First-principles data

The (100) surface of V2WSi2 [P4/mbm] (12.9 Å film) was studied in HSE06 hybrid DFT, where its electronic DOS in a window of about ±0.2 eV centered on the Fermi energy equals 0.312 states/eV per atom.

Within r2SCAN meta-GGA, As substituting for Se (next to 1 Cu) in SrYCuSe3 [P21/m] (1 in 12) is found to have an a-axis length of 8.609 Å, a b of 4.061 Å, a c lattice constant of 9.068 Å, a d_avg (doped site to nearest atom) of 2.404 Å and a relative variation of the volume per atom of 0.510 %.